First-principles data

According to r2SCAN meta-GGA, Ti7Pd in I4/mmm has a calculated band gap of 0.0 eV. At the HSE06 hybrid DFT level, LiLa2FeO6 in R-3 shows a calculated least direct gap of 2.84 eV. According to r2SCAN+U, plutonium titanium oxide (PuTi2O6) in C2/m has an electrons per atom (filled shells, O 2p) of 4.8 and a band centre from the valence band top (filled shells, O 2p) of -3.07 eV. At the r2SCAN+rVV10 level, K3Y2PuSe6 in C2/m shows a nearest neighbours (Y–Se) of 2.88 Å, a nearest neighbours (Pu–Se) of 2.93 Å and a nearest neighbours (K–Se) of 3.25 Å. At the r2SCAN meta-GGA level, iron cobalt boride (FeCoB) in Pnma shows a states at the Fermi level per eV per atom of its element (Fe 3d) of 0.48, a states at the Fermi level per eV per atom of its element (Co 3d) of 0.56 and a states at the Fermi level per eV per atom of its element (B 2p) of 0.14. According to r2SCAN meta-GGA, FrGe4Li12Na3O16 in I4/m has an energy above hull of 6 meV/atom, a density of 3.77 g/cm³ and a formation energy with spin-orbit coupling of -2.066 eV/atom. According to r2SCAN meta-GGA, α″-Fe8N has a bulk modulus of 196 GPa. At the r2SCAN meta-GGA level, calcium magnesium nitride (CaMg2N2) in P-3m1 shows a bulk over shear modulus of 1.35, a longitudinal sound speed of 8.62 km/s, a transverse sound speed of 5.26 km/s, a mean sound speed of 5.81 km/s, a Debye temperature of 735 K and a minimum lattice thermal conductivity of 1.9 W/(m K).